Computed values

Within r²SCAN, Ag on the Mg site (11-fold site) in Mg$_{3}$Pt$_{2}$Sn$_{2}$ (P6$_{3}$/mmc, #194) (1 of 18 replaced) is found to have a density of states within about 0.4 eV of the Fermi level of 0.292 states/eV per atom. Neutral O in an interstitial position in ordered GeS$_{0.25}$Se$_{0.25}$Te$_{0.5}$ (R3m, #160) (32-atom cell, chemical potentials of the pure elements) was studied in SevenNet-l3i5 (machine-learned potential) (remark: doubtful: the cells may differ in a second way, such as a distortion that only some of them made, so their differences needn't come from the stated change), where its formation energy equals -1.6 eV.